Computed values

Q: What does a learned potential, in random cells that it relaxed and DFT didn't give for MgHg7Te8 (F-43m) (pair: Hg Mg)?
A: The ordering energy by a learned potential, in cells that it relaxed and DFT didn't is -1 meV per atom.

Q: What does PBEsol+DMFT at 600 K with a fixed double counting give for Ni$_{2}$Pt$_{7}$ (P$\bar{3}$1m, trigonal)?
A: The magnetic ions' share of the states at the poorer edge of the gap by DMFT, taken as 0 if there is no gap or a wide band sets it is 0.00 %.

Q: What does r2SCAN meta-GGA give for Sc$_{3}$Co$_{8}$Ni$_{12}$P$_{6}$ (Fm$\bar{3}$m, cubic)?
A: The computed band gap is 0.00 eV.

Task: estimate the diffusion Monte Carlo on cohesion (with LDA's fixed nodes, against r2SCAN) result for Al$_{3}$SbTe$_{3}$ (R3m, rhombohedral).
Answer: correction by diffusion Monte Carlo to the cohesive energy 0.06 eV per atom

Q: What does r2SCAN+rVV10 give for YRu$_{3}$P$_{4}$ (P2$_{1}$/c, monoclinic) (no spin)?
A: The density is 7.06 g/cm³, the cohesive energy is 5.73 eV/atom and the states at Fermi level is 0.296 per eV per atom.

Task: estimate the r2SCAN+rVV10 result for RuSe$_{2}$ (Pnnm, orthorhombic) (no spin).
Answer: computed least direct gap 1.33 eV

Q: What does OFR2 give for MnFeCo$_{2}$ (Pmm2, orthorhombic)?
A: The formation energy is 0.02 eV per atom.

Q: What does r2SCAN+rVV10 give for SiB$_{2}$O$_{5}$ (C222$_{1}$, orthorhombic) (no spin)?
A: The formation energy is -2.71 eV per atom.

Q: What does r2SCAN meta-GGA give for Na$_{4}$MoSe$_{5}$ (P1, triclinic)?
A: The volume is 26.2 Å³ per atom.

Task: estimate the r2SCAN meta-GGA result for a (100) slab of Mg$_{3}$MoN$_{4}$ (P2$_{1}$/m, monoclinic).
Answer: surface energy 0.70 J/m²

Q: What does r2SCAN meta-GGA give for HfTiFe$_{3}$Ga (R3m, rhombohedral)?
A: The volume is 14.2 Å³ per atom.

Task: estimate the DFT (PBEsol) result for CoV$_{2}$N$_{3}$ (R$\bar{3}$m, rhombohedral).
Answer: net magnetic moment 0.00 μB per atom